Simulation summary

[RPBE//rev-vdW-DF2] Pt(CH2CHCH2)(CH2CCH2) adsorbed on Pt(111) (remark: the same calculation in rev-vdW-DF2 missed its lab check): energy of formation from Pt(s), CH4(g) and H2(g) = 6.99 eV
[rev-vdW-DF2] CH3NC* on mixed Ru/Si-terminated RuSi(110) (CsCl structure) (remark: this method missed its lab check): ΔE_form with CH4, NH3 and H2 gases as the energy reference = 2.55 eV
[HSE06] O2 interstitial in amorphous In-Zn oxide with a cation ratio of In:Zn = 1:3, at a site beside a void where it rests at charge -1 as a superoxide ion, with O bonded to Zn at 2.15 Å, Zn at 2.31 Å, and O bonded to Zn at 2.06 Å, Zn at 2.21 Å, Fermi level at the conduction band minimum, against O2 gas (remark: a learned potential made the glass; not checked against measurements, and a related check on crystals missed; without dispersion; one site in one model): E_form, charge state -1 = 0.63 eV, E_form, charge state -2 = 0.33 eV
[rev-vdW-DF2] CuCp adsorbed on Al-terminated θ-CuAl2(001) (remark: this method missed its lab check): energy of formation from Cu(s), CH4(g) and H2(g) = 5.32 eV
[rev-vdW-DF2] CH3C(CH)NCHC* on Si-terminated CoSi2(111) (remark: this method missed its lab check): ΔE_form with CH4, NH3 and H2 gases as the energy reference = 5.78 eV
[r2SCAN+rVV10//rev-vdW-DF2] CH3CH(CH2)NC_ads on nickel (111) (remark: the same calculation in rev-vdW-DF2 missed its lab check): ΔE_form with CH4, NH3 and H2 gases as the energy reference = 4.67 eV
[HISS] oxygen vacancy near the a-HfO2/a-InGa3Zn2O8 interface, distance to interface 2 = 5.0 Å, in a-InGa3Zn2O8, neighbors 2 × Ga, 1 × In, EF − E_VBM(a-InGa3Zn2O8) = 0, μ from the O2 molecule (remark: one site in one model; not checked against measurements): E_form(q = 0) = 4.20 eV
[RPBE//rev-vdW-DF2] cyclo-C(CHC)CH(O)CHCCCH adsorbed on Ru(10-11) (remark: the same calculation in rev-vdW-DF2 missed its lab check): ΔE_form with CH4, H2O and H2 gases as the energy reference = 10.82 eV